{"compound": "amorphous InGaZnO4 (cooled at 3 K/ps)", "system": "O atom (bonded to 1 In, 1 Ga and 1 Zn; to 2 In, 1 Ga and 1 Zn without the defect; 2.87 Å from the defect) at an O vacancy holding two H (charge +2; as one H on metal and a hydroxyl; the missing O was bonded to 1 In, 1 Ga and 1 Zn; nearest metals In at 2.0 Å, Ga at 2.0 Å, Zn at 2.5 Å, Zn at 2.9 Å and Ga at 2.9 Å)", "method": "LAK on r2SCAN geometries", "remark": "such values missed their lab check; a learned potential made the glass; the sign means little, as η is near 1", "quadrupole coupling C_Q of ¹⁷O [MHz]": 2.80}
{"compound": "amorphous mixed oxide of indium, gallium and zinc in the atomic proportions 10:1:1", "system": "O atom (bonded to 3 In and 1 Zn; to 3 In without the defect; 2.09 Å from the defect) at an O vacancy holding two H (charge 0; as two H on metals; the missing O was bonded to 3 In and 1 Zn; nearest metals In at 2.1 Å, In at 2.2 Å, Zn at 2.3 Å, In at 3.1 Å and In at 3.2 Å)", "method": "DFT-r2SCAN", "remark": "such values missed their lab check; a learned potential made the glass", "quadrupole coupling C_Q of ¹⁷O [MHz]": 2.12, "field-gradient asymmetry η": 0.77}
{"compound": "amorphous In-Ga-Zn oxide (In:Ga:Zn = 1:1:2)", "system": "O atom (bonded to 1 In, 1 Ga and 1 Zn at 1.83 to 2.12 Å), defect-free, quenched sample 3", "method": "HSE06 on r2SCAN geometries", "remark": "such values missed their lab check; a learned potential made the glass", "quadrupole coupling C_Q of ¹⁷O [MHz]": 5.78}
{"compound": "In-Ga-O in the amorphous phase (In:Ga at. ratio 2:1)", "system": "O atom (bonded to 3 In and 1 Ga at 1.83 to 2.45 Å), melt-quench model no. 1, without defects", "method": "LAK on r2SCAN geometries", "remark": "such values missed their lab check; a learned potential made the glass", "quadrupole coupling C_Q of ¹⁷O [MHz]": 2.93}
{"compound": "amorphous mixed oxide of indium, gallium and zinc in the atomic proportions 3:1:2", "system": "O atom (bonded to 2 In, 1 Ga and 1 Zn; 2.68 Å from the defect) at interstitial H (charge +1; as a hydroxyl; nearest metals Zn at 2.5 Å, In at 2.7 Å, Ga at 2.8 Å, Ga at 3.0 Å and In at 3.1 Å)", "method": "HSE06 on r2SCAN geometries", "remark": "such values missed their lab check; a learned potential made the glass; the structure isn't a minimum in HSE06", "quadrupole coupling C_Q of ¹⁷O [MHz]": 3.29}
{"compound": "amorphous mixed oxide of indium, gallium and zinc in the atomic proportions 1:2:1", "system": "O atom (bonded to 1 Ga and 3 Zn; to 1 Ga and 2 Zn without the defect; 2.95 Å from the defect) at interstitial H (charge -1; as H on metal; nearest metals Zn at 1.5 Å, Ga at 2.1 Å, In at 3.3 Å, Zn at 3.4 Å and Ga at 3.5 Å)", "method": "HSE06 on r2SCAN geometries", "remark": "such values missed their lab check; a learned potential made the glass; usually not the lowest form at this charge; includes a lasting rearrangement of the glass", "quadrupole coupling C_Q of ¹⁷O [MHz]": 4.30}
{"compound": "amorphous mixed oxide of indium, gallium and zinc in the atomic proportions 5:1:3", "system": "O atom (bonded to 2 In, 1 Ga and 1 Zn; 3.92 Å from the defect) at interstitial H (charge -1; as a hydroxyl; nearest metals In at 2.5 Å, In at 2.6 Å, In at 2.6 Å, In at 2.7 Å and Zn at 3.4 Å)", "method": "LAK on r2SCAN geometries", "remark": "such values missed their lab check; a learned potential made the glass; it may ionize in a larger cell; metals trap two of the electrons, and in HSE06 such forms are almost never as stable as charge +1; includes a lasting rearrangement of the glass; the sign means little, as η is near 1", "quadrupole coupling C_Q of ¹⁷O [MHz]": 1.11}
{"compound": "amorphous mixed oxide of indium, gallium and zinc in the atomic proportions 2:2:1", "system": "O atom (bonded to 2 In and 1 Ga; to 1 In and 2 Ga without the defect; 1.82 Å from the defect) at interstitial H (charge -1; as a hydroxyl; nearest metals Zn at 2.6 Å, In at 2.7 Å, In at 2.8 Å, In at 3.0 Å and Ga at 3.2 Å)", "method": "DFT-r2SCAN", "remark": "such values missed their lab check; a learned potential made the glass; metals trap two of the electrons, and in HSE06 such forms are almost never as stable as charge +1; includes a lasting rearrangement of the glass", "quadrupole coupling C_Q of ¹⁷O [MHz]": -1.96, "field-gradient asymmetry η": 0.56}
{"compound": "Ga-Zn-O in the amorphous phase (Ga:Zn at. ratio 5:1)", "system": "O atom (bonded to 3 Ga; 2.86 Å from the defect) at interstitial H (charge -1; as H on metal; nearest metals Ga at 1.6 Å, Ga at 2.1 Å, Ga at 3.0 Å, Ga at 3.1 Å and Zn at 3.3 Å)", "method": "LAK on r2SCAN geometries", "remark": "such values missed their lab check; a learned potential made the glass; usually not the lowest form at this charge; includes a lasting rearrangement of the glass", "quadrupole coupling C_Q of ¹⁷O [MHz]": 5.60}